Calculated properties

r2SCAN+D3(BJ)-ATM run on Ta-V-Sn compound Ta₂V₃Sn (space group P6₃/mmc, hexagonal) finished: formation energy = -0.09 eV per atom
SOGGA run on strontium calcium oxide (SrCa₅O₆) (space group C2/m, monoclinic) (remark: doubtful: it includes the strain energy of another functional's geometry) finished: formation energy = -2.93 eV per atom
r2SCAN+D4 run on CuIn3 (space group P21/m) finished: formation energy = 0.02 eV per atom
PET-OMat-S+D3(BJ) (machine-learned potential) run on ordered AuAl₀.₅Ga₀.₅S₂ (space group I222, orthorhombic) finished: formation energy = -0.63 eV per atom
PBEsol run on GaAl₂In₃P₃Sb₃ (space group Pmm2, orthorhombic) finished: formation energy = -0.19 eV per atom
HSE06+D3(BJ) run on As₄S₃O (space group P1, triclinic) finished: formation energy = -0.25 eV per atom
PBEsol run on InGa4As4Sb (space group Cm) finished: formation energy = -0.24 eV per atom
PET-OMat-S (machine-learned potential) run on lead tin sulfide (PbSnS₂) (space group P3̄m1, trigonal) finished: formation energy = -0.49 eV per atom
HSE06 run on La-Ru-Ir compound La₂RuIr₃ (space group P6₃/mmc, hexagonal) (remark: doubtful: it includes the strain energy of another functional's geometry) finished: formation energy = -0.62 eV per atom
PET-OMat-S (machine-learned potential) run on Hf-Co-Al compound HfCoAl (space group P6̄2m, hexagonal) finished: formation energy = -0.57 eV per atom
PBEsol run on barium silver germanide (Ba₄AgGe) (space group C2/c, monoclinic) finished: formation energy = -0.28 eV per atom
HSE06 run on palladium bismuth lead arsenide (Pd₁₄BiPbAs₄) (space group Cmmm, orthorhombic) (remark: doubtful: it includes the strain energy of another functional's geometry) finished: formation energy = -0.52 eV per atom
PBEsol run on AgTeI (space group C2/m, monoclinic) finished: formation energy = -0.22 eV per atom
LDA run on Y₆AsN₂S₂ (space group C2/m, monoclinic) (remark: doubtful: it includes the strain energy of another functional's geometry) finished: formation energy = -1.86 eV per atom
MS-PBEl run on strontium magnesium zinc silicide (SrMgZn₂Si₂) (space group P3̄m1, trigonal) (remark: doubtful: it includes the strain energy of another functional's geometry) finished: formation energy = -0.19 eV per atom
HSE06+D3(BJ) run on hafnium zirconium tantalum telluride (HfZrTaTe₆) (space group Cm, monoclinic) finished: formation energy = -0.77 eV per atom